Simulation summary

amorphous hydrogenated silicon nitride (SiN:H) with 20 atomic percent hydrogen (simulation cell Si44N62H26), one He atom, at one cell's lowest site, centred 2.69 Å from the nearest atom of the undisturbed glass, closest contact He to H 2.69 Å by r2SCAN on r2SCAN+rVV10 geometries (remark: not checked against measurements; the glass is a bond-switching model) -> incorporation energy relative to the isolated gas species (negative if bound) 0.00 eV
TiSi2 (titanium disilicide) in No. 70, Au_Si, rich limits set by the pure elements or spontaneous vacancies, ignoring other compounds by optB86b-vdW on r2SCAN geometries (remark: not checked against measurements) -> Au impurity formation energy in the Ti-rich limit, referenced to bulk Au 0.81 eV, Au impurity formation energy in the Si-rich limit, referenced to bulk Au 1.63 eV
Ta4N5 in I4/m, Al on N's site, the lowest of the inequivalent sites by optB86b-vdW on r2SCAN geometries (remark: not checked against measurements) -> Al impurity formation energy, referenced to bulk Al and N2 2.91 eV
amorphous Si3N4 with one added Ru atom, charge +2, Fermi level at mid-gap, mean over cells' lowest sites by PBEsol on r2SCAN geometries (remark: not checked against measurements; a learned potential made the glass; the guest binds to a flaw of the glass in some cells) -> heat of solution relative to bulk Ru 3.73 eV, solution energy relative to a free Ru atom -4.04 eV
NiSi (nickel monosilicide) in No. 62, Au_Ni by optB86b-vdW on r2SCAN geometries (remark: not checked against measurements) -> defect formation energy of dissolved Au, chemical potentials fixed by bulk Au and bulk Ni 1.77 eV
TiB2 (titanium diboride) in No. 191, Ru_B by PBEsol on r2SCAN geometries (remark: not checked against measurements; may not be converged with the cell's size) -> defect formation energy of dissolved Ru, chemical potentials fixed by bulk Ru and bulk B 7.57 eV
W2C (ditungsten carbide) in No. 162, H bound to the C vacancy, the lowest of the inequivalent C sites, H next to 6 W, including the vacancy's formation, H taken from H2 gas, removed C referred to the pure element by r²SCAN (remark: not checked against measurements) -> dissolution energy neglecting zero-point vibrations 0.20 eV, zero-point-corrected energy of solution ΔE_sol 0.21 eV
Al3Sc (scandium trialuminide) in No. 221, Mn_Sc by PBEsol on r2SCAN geometries (remark: not checked against measurements) -> defect formation energy of dissolved Mn, chemical potentials fixed by bulk Mn and bulk Sc 2.16 eV